| Formula | System | Theory | Remark | ΔH_298 with respect to the isolated reactants [kJ/mol] |
|---|---|---|---|---|
| reactant complex of the gas-phase ligand exchange Al(CH3CH(CH3)O)(CH3)2 + AlCl3 → Al(CH3)2Cl + Al(CH3CH(CH3)O)Cl2 | 2S+1 = 1 | r²SCAN-D4//ωB97X-D3(BJ) | not checked against measurements | -121.4 |
| encounter complex for gas-phase conversion of MoO$_{2}$I$_{2}$ and AlH(CH$_{3}$)$_{2}$ into MoH(O)$_{2}$I and Al(CH$_{3}$)$_{2}$I by ligand exchange | 2S+1 = 1 | r²SCAN-D4//ωB97X-D3(BJ) | not checked against measurements | -90.8 |
| product complex of the gas-phase ligand exchange Al(CH3CH(CH3)O)(CH3)2 + SiH2Cl2 → Al(CH3)2Cl + SiH2ClOCH(CH3)2 | 2S+1 = 1 | r²SCAN-D4//ωB97X-D3(BJ) | not checked against measurements | -119.5 |
| reactant complex of the gas-phase oxidative addition CuCp + NH3 → CuH(NH2)Cp | 2S+1 = 1 | r²SCAN-D4//ωB97X-D3(BJ) | not checked against measurements | -152.9 |
| reactant complex (RC) for WCl$_{5}$ + HN(CH$_{3}$)$_{2}$ → W(N(CH$_{3}$)$_{2}$)Cl$_{4}$ + HCl (protolysis, gas phase) | spin multiplicity 2 | PW6B95-D3(BJ)//ωB97X-D3(BJ) | not checked against measurements; strong spin-orbit coupling is left out | -126.8 |
| the reactant complex of the gas-phase oxidative addition CoCl2 + NH3 → CoH(NH2)Cl2 | quartet | r²SCAN-D4//ωB97X-D3(BJ) | not checked against measurements | -115.2 |
| product complex for the gas-phase ligand-exchange reaction MoOF$_{4}$ + Al(CH$_{3}$)$_{2}$Cl → MoOClF$_{3}$ + Al(CH$_{3}$)$_{2}$F | 2S+1 = 1 | PW6B95-D3(BJ)//ωB97X-D3(BJ) (ωB97X-V for some structures) | not checked against measurements | -120.1 |
| intermediate in the gas-phase exchange of ligands between GaF3 and AlCl3 to give GaClF2 and AlCl2F | singlet spin state, old bonds retained alongside the new | ωB97M-V//ωB97X-D3(BJ) | not checked against measurements | -184.2 |
| reactant complex of the gas-phase reaction Al(CH3CH(CH3)O)(CH3)2 + Si(OH)(CH3)(OSiH3)2 → Al(OSi(CH3)(OSiH3)2)(CH3)2 + CH3CH(CH3)OH | singlet; second reactant: a molecular model of a silanol beside a methyl; surface modeled: a low-k organosilicate | ωB97M-V//ωB97X-D3(BJ) | not checked against measurements | -99.8 |
| prereaction complex for gas-phase formation of RuH(CH$_{3}$)(CO)$_{3}$ from Ru(CO)$_{3}$ and CH$_{4}$ by oxidative addition (OA) | 2S+1 = 1 | PBE0-D3(BJ)//ωB97X-D3(BJ) | not checked against measurements | -55.0 |
| reactant complex of the gas-phase reaction Hf(MeCp)2(CH3)2 + HOSiH2OSiH2OH → Hf(OSiH2OSiH2OH)(MeCp)(CH3)2 + MeCpH | singlet; path: direct proton transfer from the second OH; second reactant: a molecular model of a pair of neighbouring silanols; surface modeled: silica; MeCpH: 1-methylcyclopentadiene | ωB97M-V//ωB97X-D3(BJ) | not checked against measurements | -31.9 |
| reactant complex of the gas-phase reaction HfCp2Cl2 + SiH3OSiOSiH3 → Hf(SiCl(OSiH3)2)Cp2Cl | singlet; second reactant: a molecular model of a twofold Si, which is a silylene; surface modeled: silica | r²SCAN-D4//ωB97X-D3(BJ) | not checked against measurements | -26.9 |
| encounter complex for gas-phase conversion of ScCl$_{3}$ and SiH$_{2}$I$_{2}$ into ScCl$_{2}$I and SiH$_{2}$ClI by ligand exchange | 2S+1 = 1 | PBE0-D3(BJ)//ωB97X-D3(BJ) | not checked against measurements | -71.1 |
| prereaction complex for gas-phase formation of RuH(CH$_{2}$CHCHCH$_{2}$)(SiHCl$_{2}$)(CO)$_{2}$ from Ru(CH$_{2}$CHCHCH$_{2}$)(CO)$_{2}$ and SiH$_{2}$Cl$_{2}$ by oxidative addition (OA) | 2S+1 = 1 | PBE0-D3(BJ)//ωB97X-D3(BJ) | not checked against measurements | -53.9 |
| product complex of the gas-phase reaction Si(CH3)3(NHSi(CH3)3) + Si(OH)(OSiH3)3 → Si(OH)(CH3)3 + Si(CH3)3(NHSi(OSiH3)3) | singlet; second reactant: a molecular model of a lone silanol; surface modeled: silica | r²SCAN-D4//ωB97X-D3(BJ) | not checked against measurements | -45.1 |
| intermediate species in the vapor-phase ligand exchange of NbF$_{5}$ with AlH$_{3}$ producing NbHF$_{4}$ and AlH$_{2}$F | in the singlet state, with the new bonds and those yet to be cleaved | r²SCAN-D4//ωB97X-D3(BJ) | not checked against measurements | -126.6 |
| the product complex of the gas-phase protolysis CoCl2 + HI → CoClI + HCl | quartet | ωB97M-V//ωB97X-D3(BJ) | not checked against measurements | -46.3 |
| precursor complex in the gas-phase ligand metathesis of HfF$_{4}$ with SiH$_{3}$N(CH$_{3}$)$_{2}$ yielding Hf(N(CH$_{3}$)$_{2}$)F$_{3}$ and SiH$_{3}$F | 2S+1 = 1 | PBE0-D3(BJ)//ωB97X-D3(BJ) | not checked against measurements | -83.4 |
| the reactant complex of the gas-phase ligand exchange WH2Cp2 + AlCl3 → WH2CpCl + AlCpCl2 | singlet | PW6B95-D3(BJ)//ωB97X-D3(BJ) | not checked against measurements | -161.6 |
| reactant complex of the gas-phase reaction MoO2Br2 + SiH3NHSiH3 → MoO2(N(SiH3)2)Br + HBr | singlet; second reactant: a molecular model of an imide bridge; surface modeled: silicon nitride | PW6B95-D3(BJ)//ωB97X-D3(BJ) | not checked against measurements | -35.8 |
| encounter complex for gas-phase conversion of IrF$_{6}$ and AlH(CH$_{3}$)$_{2}$ into IrHF$_{5}$ and Al(CH$_{3}$)$_{2}$F by ligand exchange | total spin 3/2 | r²SCAN-D4//ωB97X-D3(BJ) | not checked against measurements; strong spin-orbit coupling is left out | -195.1 |
| pre-reactive complex for the oxidative addition reaction RhCl(PF3)2 + CH4 → RhH(CH3)Cl(PF3)2 in the gas phase | total electron spin 0 | r²SCAN-D4//ωB97X-D3(BJ) | not checked against measurements | -43.1 |
| product complex of the gas-phase reaction Al(CH3CH(CH3)O)(CH3)2 + SiCl(OSiH3)3 → Al(CH3)2Cl + Si(OSiH3)3(OCH(CH3)2) | singlet; second reactant: a molecular model of a chloride; surface modeled: silica | PBE0-D3(BJ)//ωB97X-D3(BJ) | not checked against measurements | -147.9 |
| pre-reactive complex for the protonolysis reaction SiF$_{4}$ + N$_{2}$H$_{4}$ → SiF$_{3}$NHNH$_{2}$ + HF in the gas phase | 2S+1 = 1 | ωB97M-V//ωB97X-D3(BJ) | not checked against measurements | -45.2 |
| pre-reaction adduct for gas-phase formation of H$_{2}$O and Si(OSiH$_{3}$)$_{3}$(OCH$_{2}$CH$_{3}$) from CH$_{3}$CH$_{2}$OH and Si(OH)(OSiH$_{3}$)$_{3}$ | singlet; second reactant: a molecular model of a lone silanol; surface modeled: silica | PBE0-D3(BJ)//ωB97X-D3(BJ) | not checked against measurements | -36.8 |
| intermediate of the gas-phase abstraction RuCl2(CO)3 + H → RuCl(CO)3 + HCl | doublet, with both the old and the new bonds, off the path | PW6B95-D3(BJ)//ωB97X-D3(BJ) | not checked against measurements | -175.2 |
| encounter complex of WCl$_{5}$ and SiCl$_{2}$ preceding the gas-phase insertion that yields W(SiCl$_{3}$)Cl$_{4}$ | spin multiplicity 2 | ωB97M-V//ωB97X-D3(BJ) | not checked against measurements; strong spin-orbit coupling is left out | -55.9 |
| the product complex of the gas-phase silylation Mo(CH2CHCH2)Cp(CO)2 + SiH4 → Mo(CH2CHCH2)(SiH3)(CO)2 + CpH | singlet | PBE0-D3(BJ)//ωB97X-D3(BJ) | not checked against measurements | 82.2 |
| reactant complex of the gas-phase protolysis MoO2Cl2 + (CH3)2NNH2 → MoO2(CH3N(CH3)NH)Cl + HCl | 2S+1 = 1 | ωB97M-V//ωB97X-D3(BJ) | not checked against measurements | -88.1 |
| product complex of the gas-phase reaction SiCl3(CH2CH2CH3) + Si(NH2)4 → Si(NH2)3(NHSiCl2(CH2CH2CH3)) + HCl | singlet; second reactant: a molecular model of an amino group; surface modeled: silicon nitride | r²SCAN-D4//ωB97X-D3(BJ) | not checked against measurements | -35.9 |
| reactant complex of the gas-phase abstraction Ni(acac)2 + OH → Ni(CH3C(O)CHC(CH2)O)(acac) + H2O | quartet; acac: acetylacetonate | ωB97M-V//ωB97X-D3(BJ) | not checked against measurements; a ground state's spin is unsure | -78.3 |
| reactant complex of the gas-phase reaction Ru(EtCp)(dmpd) + C6H5OH → Ru(OC6H5)(EtCp) + Hdmpd | singlet; second reactant: a molecular model of a phenolic hydroxyl; surface modeled: an oxidised carbon mask, or a resist; Hdmpd: 2,4-dimethyl-1,3-pentadiene, dmpd: 2,4-dimethylpentadienyl | r²SCAN-D4//ωB97X-D3(BJ) | not checked against measurements | -37.8 |